Calculated properties

Calculations on tetragonal TiMoCo$_3$Pt$_3$ (P$\bar{4}$m2, #115) ((001) in-plane biaxial strain of -2.25%) with r2SCAN-L yield a magnetic moment of 0.4 Bohr magnetons per atom. Calculations on cubic MgCoIrSn (F$\bar{4}$3m, #216) with WC yield a magnetic moment of 0.1 Bohr magnetons per atom. Calculations on hexagonal FePdS$_2$ (P$\bar{6}$m2, #187) (8 GPa) with LDA (remark: doubtful) yield a magnetic moment of 0.0 Bohr magnetons per atom. With GGA-PBEsol, we obtain for orthorhombic LiNi$_2$ (Pnma, #62) (in the MgNi$_2$ lattice) a magnetic moment of 0.3 Bohr magnetons per atom. Calculations on tetragonal MnRh$_2$Pb$_4$ (P4/mmm, #123) with vdW-DF2 (remark: not the ground state) yield a magnetic moment of 0.0 Bohr magnetons per atom. With HSE, we obtain for tetragonal Ta$_2$VO$_6$ (P4$_2$/mnm, #136) ((001) in-plane biaxial strain of +1%) (remark: not the ground state) a magnetic moment of 0.3 Bohr magnetons per atom. With BEEF-vdW, we obtain for Cr2Ru3Al (P4/mmm) a magnetic moment of 0.5 Bohr magnetons per atom. Calculations on Ti2WMoCo8 (P3m1) with r2SCAN+rVV10 (remark: doubtful) yield a magnetic moment of 1.0 Bohr magnetons per atom. With GGA-PBEsol, we obtain for Cu2CoGeSe4 (I-42m) (remark: not the ground state) a magnetic moment of 0.3 Bohr magnetons per atom. Calculations on FeMnSe3 (P21/m) with HSE yield a magnetic moment of 1.1 Bohr magnetons per atom. Calculations on tetragonal V$_3$NbFe$_2$ (P4/mmm, #123) with GGA-PBEsol yield a magnetic moment of 0.2 Bohr magnetons per atom. With HSE, we obtain for Ti3FePdNi3 (P4mm) (on the lattice of Mn3FePdNi3) a magnetic moment of 1.0 Bohr magnetons per atom. Calculations on hexagonal CsTiI$_3$ (P6$_3$/mmc, #194) with MS-PBEl yield a magnetic moment of 0.4 Bohr magnetons per atom. With GGA-PBEsol, we obtain for monoclinic K$_4$IrS$_4$ (C2/m, #12) (remark: not the ground state) a magnetic moment of 0.3 Bohr magnetons per atom. With MN15-L, we obtain for ZrTa2Fe3 (P4/mmm) (remark: doubtful) a magnetic moment of 0.2 Bohr magnetons per atom. With rMS-RPBEl, we obtain for WVS2Se2 (P-6m2) a magnetic moment of 0.2 Bohr magnetons per atom. With HSE03, we obtain for HfMoSe3Te (Pm) a magnetic moment of 0.4 Bohr magnetons per atom. With r2SCAN+D4, we obtain for C10H24Cu2N4O8 (P-1) (at 1 GPa) (remark: not the ground state) a magnetic moment of 0.0 Bohr magnetons per atom. Calculations on tetragonal ScAgCu$_2$F$_8$ (I$\bar{4}$, #82) with SCAN+rVV10 yield a magnetic moment of 0.2 Bohr magnetons per atom. With r²SCAN, we obtain for rhombohedral MoSbF$_6$ (R$\bar{3}$, #148) (in the MoBiF$_6$ lattice) a magnetic moment of 0.4 Bohr magnetons per atom. Calculations on cubic uranium diantimonide (Pa$\bar{3}$, #205) with LDA yield a magnetic moment of 0.7 Bohr magnetons per atom. Calculations on tetragonal VAl$_8$ (I4/mmm, #139) with GGA-PBEsol yield a magnetic moment of 0.1 Bohr magnetons per atom. With GGA-PBEsol, we obtain for tetragonal Mn$_3$Si$_4$ (I4/mmm, #139) (opposite spins on successive (110) layers) a magnetic moment of 0.0 Bohr magnetons per atom. With rSCAN, we obtain for tetragonal FeSnNi$_6$ (P4/mmm, #123) a magnetic moment of 0.7 Bohr magnetons per atom.